| Crystal | System | Functional | Remark | Result |
|---|---|---|---|---|
| the aqueous conversion of [Pb(C6H4N3)(H2O)5]⁺ (roughly pentagonal pyramidal, singlet, ligand bound by 1 ring N) to [Pb(C6H4N3)(H2O)3]⁺ (seesaw, singlet, ligand bound by 1 ring N) | balanced by liquid water; ligand, in any protonation state: benzotriazole | LC-ωPBE-D3(BJ)/SMD//B3LYP-D4 with no outer waters | not checked against measurements | standard Gibbs energy change at 25 °C -20.6 kJ/mol |
| Rh(111)/Si-terminated 3C-SiC(111) coincidence interface containing P | one solute atom per 0.75 nm², matched at 4:3 surface cells, rotated by 30°, SiC strained by 0.7% and 0.7% | r²SCAN | not checked against measurements; an idealized interface, with no sites tried inside the SiC; the conductor would break within itself first | free-surface segregation energy from a substitutional site in bulk Rh (negative if bound) (solute on the Rh fracture surface) -1.83 eV |